DFT results

crystal, symmetry, case, functional, remark, energy of substitution [eV]
triclinic Re₂S₃Te, P1̄, "iodine on the sulfur site (site 2 of 3), 1 in 18", MACE-MPA-0+D3(BJ) (machine-learned potential), -, 1.6
Cr3Si-type V₃Ni, -, "tungsten on the nickel site, 1 in 8", r2SCAN meta-GGA, -, 0.7
rhombohedral Ti₄MoC₄N, R3̄m, "ruthenium on the molybdenum site, 1 in 4", GGA-PBEsol, -, 1.7
orthorhombic Ta₃B₄, Immm, "tin on the tantalum site (7-fold site), 1 in 15", GGA-PBEsol, -, 5.1
CsRbMgSn, Amm2, "As substituting for Sn (site 1 of 2), 1 in 8", TM, doubtful: it includes the strain energy of another functional's geometry, -0.7
tetragonal Ir₅ZnAl₄, P4/mmm, "silicon on the aluminum site (8-fold site), 1 in 16", PET-OMat-S (machine-learned potential), -, 1.2
tetragonal BaSrMg₂Bi₄, I4mm, "antimony on the bismuth site (site 2 of 3), 1 in 20", r2SCAN+rVV10, -, -0.4
trigonal Rb₃NaMo₂O₈, P3̄m1, "tungsten on the molybdenum site, 1 in 6", rVV10, doubtful: it includes the strain energy of another functional's geometry, -0.3
tetragonal CuRh₂O₄, -, "sulfur on the oxygen site, 1 in 16", SevenNet-l3i5 (machine-learned potential), -, 1.2
trigonal TaW₃MoN₅, P3m1, "chlorine on the nitrogen site (site 1 of 5), 1 in 20", GAM, doubtful: it includes the strain energy of another functional's geometry, 4.9
SrAu3Zn2, P6/mmm, "Ga substituting for Zn, 1 in 12", r2SCAN meta-GGA, -, 0.0
tetragonal Ca₃Cu₂, P4/mbm, "platinum on the copper site, 1 in 12", DFT-LDA, doubtful: it includes the strain energy of another functional's geometry, -2.2
MgY3Cu8, Cm, "Ag substituting for Cu (site 3 of 4), 1 in 24", r2SCAN+SOC, doubtful: it includes the strain energy of another functional's geometry, 0.1
SnSi5C6, P-4m2, "Sb substituting for Sn, 1 in 4", r2SCAN+SOC, -, 1.6
monoclinic BaZnIn₄, P2₁/m, "europium on the barium site, 1 in 4", GGA-PBEsol, -, 0.1
hexagonal TaMo₃C₂N₂, P6̄m2, "boron on the carbon site, 1 in 8", HSE06 hybrid DFT, -, 0.4